r2SCAN+U+rVV10 gives TiSbCO5 (space group P21/c) a magnetic moment per atom of 0.00 μB per atom.
r2SCAN meta-GGA predicts that Mn4Ir3Ga (space group I-4m2) has a shear modulus μ of 85 GPa and a Young's modulus of 220 GPa.